Calculations on a C atom (in C7H5CoO2; bonded to O and Co, and to N of the surface) of reacted CoCp(CO)2 (turned into C7H7CoNO2 (with NH2 from the slab, on Hf)) on monoclinic HfO₂(001) after amination, with bridge-bonded NH₂ at 3.8 nm⁻² and bridge-bonded OH at 3.8 nm⁻² (coverage 0.95 per nm²) with r²SCAN ΔSCF on r²SCAN+rVV10 geometries (remark: its lab check passed, but had no case like this; the surface is metastable, as it has a lower form; other products may be lower; less sure, as electrons probably drifted into a level that the hole pulls down) yield a binding energy Eb of the carbon 1s level with respect to the vacuum level of the surface without adsorbates (calibrated to one measured line) of 291.52 eV.
With PBEsol ΔSCF on r²SCAN+rVV10 geometries, we obtain for a C atom (bonded to H, 2 C and Zr; one of 5 alike) of intact adsorbed ZrCp(NMe2)3 on uncovered, distorted (100) face of TaN in its cubic phase (coverage 0.65 per nm²) (remark: its lab check passed, but had no case like this; the thin slab distorts; the surface is metastable, as it has a lower form; the slab is probably too thin, so it may be 0.4 eV off; the hole is probably overscreened in this small cell; a charge-transfer final state, so the main line may lie higher) a C 1s binding energy (referenced to the Fermi level, calibrated to one measured line) of 285.36 eV.